Simulation summary

Calculations on C20H12Cd3N2O12 in P-1 with r2SCAN+rVV10 yield a me* of 3.70 m_0. Calculations on AuCaF4 in I4/mcm with r2SCAN meta-GGA yield a me* of 36.00 m_0. Calculations on Bi2Na2Rb3Fr in P3m1 with r2SCAN+rVV10 yield a me* of 0.11 m_0. Calculations on TlCsIBr in R3m with r2SCAN+rVV10 yield a me* of 0.40 m_0. With r2SCAN+rVV10, we obtain for C16H15NO5 in P2_1 a me* of 6.50 m_0. With r2SCAN meta-GGA, we obtain for Ca4PS2Br in P2/m a me* of 0.45 m_0. With r2SCAN meta-GGA, we obtain for TmSmRb2O4 in P2/m a me* of 0.61 m_0. With r2SCAN+rVV10, we obtain for CeLa2K3Te6 in C2/m a me* of 18.00 m_0. With r2SCAN+rVV10, we obtain for Al2BaSe2S2 in Cccm a me* of 0.64 m_0. With r2SCAN meta-GGA, we obtain for lanthanum monosilicate (La2SiO5) in C2/c a me* of 0.88 m_0. With r2SCAN meta-GGA, we obtain for WDyB4 in Pbam a me* of 0.50 m_0. With r2SCAN meta-GGA, we obtain for Sr3CaGe2 in Ibam a me* of 0.50 m_0. Calculations on Ga4CdAs4Se in R3m with r2SCAN meta-GGA yield a me* of 0.06 m_0. With r2SCAN+U, we obtain for Ba3CoNb2O9 in P-3m1 a me* of 0.88 m_0. Calculations on TlRbGeO3 in P-1 with r2SCAN meta-GGA yield a me* of 0.74 m_0. Calculations on Fe4(C2O4)(PO4)2·2H2O in P2_1/c with r2SCAN+U+rVV10 yield a me* of 9.90 m_0.